First-principles data

| Compound | Symmetry | Functional | Formation energy per atom [eV atom⁻¹] |
|---|---|---|---|
| AlSi$_3$N$_5$ | Cmc2$_1$ | r²SCAN | -1.2 |
| palladium boride PdB$_3$ | P$\bar{1}$ | r²SCAN | 0.0 |
| Cu3InO3 | I4132 | r²SCAN | -0.8 |
| MnNi$_2$GeO$_6$ | P6$_3$/mcm | r2SCAN+U | -1.4 |